formula; space group; system; theory; remark; result
IrNi5(10-10) surface; P-62m, No. 189; 7.5 Å slab; HSE03; doubtful: it includes the strain energy of another functional's geometry; surface energy 1.54 J/m²
Hf4SnC2Se; P-6m2; -; GGA-PBEsol; -; bulk modulus 157 GPa
Y10In3Te3; P-62m, No. 189; In_Te (q = 0) center, 32-atom host supercell, chemical potentials taken from the elemental phases; r2SCAN+D3(BJ)-ATM; -; formation energy 1.47 eV
RbScS2; R-3m, No. 166; -; PET-OMat-S (machine-learned potential); -; formation energy -1.72 eV per atom
Ca4Mg3H14; P31m, No. 157; Mg_Ca (q = 0) center (site 2 of 2), 63-atom supercell; r²SCAN; -; "mean outward shift of the defect site's first shell of neighbours -0.079 Å; largest shift of a host atom 0.212 Å"
KNa2P; Pmmn, No. 59; P_i (q = 0) center, 32-atom supercell; GGA-PBEsol; doubtful: the moment doesn't fit the electron count, so bands are partly filled on this k-mesh; "net spin moment of the cell 0.778 μB; largest spin moment on one atom 0.144 μB"
CoCu2Al4(100) surface; C2/m, No. 12; 12.5 Å slab; HSE; doubtful: it includes the strain energy of another functional's geometry; surface energy 1.04 J/m²
Sr4AuZn3; Pmm2, No. 25; Pt_Au center, on 1 of 4 sublattice sites; HSE03; -; density of states within about 0.4 eV of the Fermi level 0.680 states/eV per atom